First-principles data

- reaction Ru(tmm)(CO)3* + O* → Ru(tmm)(CO)2* + CO2* on Ru(10-15), tmm: trimethylenemethane: rev-vdW-DF2 (remark: this method puts whole depositions too far uphill) energy of reaction with all species adsorbed separately -0.02 eV
- bare Mo(110), reaction C4H9S* + H2O → BuSH + OH* at a full inhibitor layer of butanethiol (bound by BuSH → C4H9S* + ½ H2; 5.9 per nm²), 1.54 nm² cell: rev-vdW-DF2//r2SCAN+rVV10 (remark: r2SCAN+rVV10 missed its lab check on layers' densities and losses) ΔEr for forming the adsorbed products from the non-interacting reactants 0.34 eV, overall reaction energy, separated reactants to separated products 1.54 eV, ΔE_des (gaseous product) 1.19 eV